First-principles data

We ran hybrid DFT (HSE06) on the zinc–iron complex (Zn_Ga–Fe_Ga) in β-Ga2O3 (charge +1, spin 3/2, on the Ga site with 4 O at a mean 1.84 Å and the Ga site with 6 O at a mean 2.00 Å, about C1 symmetry, nucleus: Ga with 6 O at 1.91 to 2.11 Å, 3.09 Å from the atom with the most spin) (remark: the ground state is unsure; the isotropic part lacks core polarization) and found that its ⁶⁹Ga principal hyperfine coupling constant (smallest in magnitude) is 7.23 MHz, its gallium-69 hyperfine parameter along the principal axis of second-strongest coupling is 7.59 MHz and its largest-magnitude principal value of the ⁶⁹Ga hyperfine tensor is 10.6 MHz.

We ran hybrid DFT (HSE06) on the magnesium–calcium complex (Mg_Ga–Ca_Ga) in wurtzite GaN in P63mc (charge 0, spin 1, about C1 symmetry, nucleus: Ga with 4 N at 1.93 to 1.95 Å, 5.38 Å from the atom with the most spin) (remark: the isotropic part lacks core polarization) and found that its ⁶⁹Ga principal hyperfine coupling constant (smallest in magnitude) is -48.5 MHz, its gallium-69 hyperfine parameter along the principal axis of second-strongest coupling is -50.6 MHz and its largest-magnitude principal value of the ⁶⁹Ga hyperfine tensor is -51.6 MHz.